Calculated properties

| formula | symmetry | case | method | remark | highest zone-center phonon [cm-1] |
|---|---|---|---|---|---|
| Ni3In2PBr | R3m | - | PET-OMat-S (machine-learned potential) | without LO-TO splitting | 412 |
| Cd3ZnSe2Te2 | P3m1 | -4.5% axial strain along [0001] at fixed cross-section | SevenNet-0 (machine-learned potential) | without LO-TO splitting | 209 |